HSE06 hybrid DFT run on SrZrGe₂O₇ [No. 5], Sb incorporated on the Ge sublattice (SbGe), site fraction 1/6 finished: cell parameter a = 7.238 Å, b-axis length = 8.954 Å, lattice constant c = 4.910 Å, ⟨dNN⟩ (dopant site, 4-fold coordination) = 1.959 Å, ΔV_atom/V_atom = 1.944 %
WC run on GaAlB₂As₄ [No. 38], Hg incorporated on the Ga sublattice (HgGa), site fraction 1/4 finished: calculated energy separation between the highest filled and lowest empty states = 0.000 eV